First-principles data

HSE06 fit to orders, Monte Carlo predicts that YMoO3 (Pnma) (transition: Néel) has a Néel temperature TN from a fit to HSE06 energies of magnetic orderings of 267 K.